Within r2SCAN+rVV10, $\mathrm{Fe_{Ag}}^{0}$ in FePd$_9$Ag$_2$ (space group P4/mmm) (supercell of 24 atoms) is found to have a DOS within ~0.4 eV of E$_F$ of 0.810 states/eV per atom, a spin polarization near the Fermi level of -32.29 %, a total magnetic moment per cell of 15.18 Bohr magnetons and a maximum spin magnetic moment on a single atom of 3.614 Bohr magnetons.

Within HSE06 hybrid DFT, CdHg$_2$Zn$_3$Te$_6$ (space group P31m) is found to have a conduction-band effective mass of 0.08 mₑ.

The (100) face of CuZn$_3$Ga (space group Cmcm) (8.6 Å thick) was studied in rev-vdW-DF2, where its work function φ equals 4.71 eV.

Within SevenNet-l3i5 (machine-learned potential), the (110) surface of K2GeF6 (space group Fm-3m) (8.7 Å film) is found to have a surface formation energy of 0.19 J/m^2.

Ti$_4$VGa$_3$ (space group I4/mcm) was studied in PET-OMat-S (machine-learned potential), where its E$_f$ equals -0.40 eV atom⁻¹.

Within r2SCAN+SOC, gray antimony (Sb) (remark: doubtful: the k-mesh, or the interpolation on it, may be too coarse) is found to have a DOS within ~0.4 eV of E$_F$ of 0.131 states/eV per atom.

Within DFT (PBEsol), SrMgZnGe$_2$ (space group I$\bar{4}$m2) (remark: without LO-TO splitting) is found to have a highest optical phonon frequency at Γ of 277 cm^-1.

Within HSE06 hybrid DFT, $\mathrm{Ca_{Rb}}$ in Rb$_2$PdAgF$_6$ (space group I4/mmm) (1 out of 6) (remark: doubtful: a missing or small moment may come from starting with too little spin, or none) is found to have a substitution energy of -2.24 eV.

Within HSE06 hybrid DFT, Sc$_2$Ru$_6$B (space group Fm$\bar{3}$m) (remark: doubtful: it includes the strain energy of another functional's geometry) is found to have an E$_f$ of -0.33 eV atom⁻¹.

Within HSE06 hybrid DFT, Sr2CaAg3 (space group P-3m1) (remark: doubtful: it includes the strain energy of another functional's geometry) is found to have an E$_f$ of -0.22 eV atom⁻¹.

The (110) face of HfTaMn$_2$ (space group P4/mmm) (6.5 Å thick) was studied in DFT (PBEsol) (remark: doubtful), where its magnetic moment per atom equals 0.58 μB/atom.

Within vdW-DF-cx, the (110) face of Rh$_5$Pt (space group P4/mmm) (7.6 Å thick) (remark: doubtful: it includes the strain energy of another functional's geometry) is found to have a surface formation energy of 2.98 J/m^2.

Within DFT (PBEsol), the (10$\bar{1}$0) face of ZrTi$_5$ (space group P$\bar{6}$2m) (13.3 Å thick) is found to have a computed band-gap energy of 0.00 eV.

Cu$_2$CdO$_4$ (space group I4$_1$/a) was studied in SG4, where its VRH shear modulus G equals 50.74 GPa, its Young's modulus (Voigt–Reuss–Hill average) equals 135.9 GPa, its C$_{11}$ equals 188.3 GPa and its C$_{12}$ equals 93.55 GPa.

A neutral Ru vacancy in LaRu2In2B (space group P4/mmm) (24-atom cell) was studied in HSE06 hybrid DFT, where its DOS within ~0.4 eV of E$_F$ equals 0.341 states/eV per atom.

Within DFT (PBEsol), the (010) face of ZrTi$_2$Nb$_6$ (space group C2/m) (6.9 Å thick) is found to have a work function φ of 4.61 eV.

Within r2SCAN meta-GGA, the (110) face of VMo (space group P4/nmm) (10.8 Å thick) is found to have a nearest-neighbor distance averaged over all atoms of 2.573 Å, an extent of the slab's atomic coordinates along the surface normal of 8.634 Å and a shortest interatomic distance d$_{min}$ of 2.527 Å.

NbWSSe$_3$ (space group Pmn2$_1$) was studied in OFR2, where its DOS within ~0.4 eV of E$_F$ equals 0.427 states/eV per atom.

Within optB88-vdW, a film with its surfaces parallel to the (110) planes of HfPtNiIn (≈9 Å thick, In → Cd substitution at the outermost In sites) is found to have a DOS within ~0.2 eV of E$_F$ of 0.567 states/eV per atom.

In the lab, V2O5 (Pmmn) shows an electron affinity of 6.46 eV. The (100) face of alpha-divanadium pentoxide (space group Pmmn) (5.3 Å thick) was studied in DFT-LDA, where its CBM depth below vacuum equals 6.03 eV.

$\mathrm{Va_{Mg}}^{0}$ in Mg$_3$RuRh$_2$Sn$_3$ (space group P$\bar{6}$2m) (supercell of 27 atoms) was studied in r2SCAN meta-GGA, where its average outward relaxation of the first-neighbor shell around the defect equals -0.019 Å and its maximum host-atom displacement equals 0.138 Å.

Within r2SCAN meta-GGA, the (110) face of RuPdGa$_2$ (space group P4/mmm) (10.8 Å thick) is found to have a nearest-neighbor distance averaged over all atoms of 2.559 Å, an extent of the slab's atomic coordinates along the surface normal of 8.838 Å and a shortest interatomic distance d$_{min}$ of 2.508 Å.

In the lab, undoped ZnMoO4 (wolframite, P2/c) shows a band gap of 3.22 eV. Within HSE06 hybrid DFT, Cr substituting for Mo in ZnMoO4 (space group P21/c) (1 in 4) is found to have a computed largest spacing between adjacent energy levels near the Fermi level of 4.675 eV and a computed energy separation between the highest filled and lowest empty states of 4.675 eV.

Within SOGGA, MgCdZn$_2$Se$_2$S$_2$ (space group Cm) (remark: doubtful: it includes the strain energy of another functional's geometry) is found to have a ΔE$_{mix}$ vs. R3m MgCdZn$_2$S$_4$ and R3m MgCdZn$_2$Se$_4$ of 5.151 meV atom⁻¹.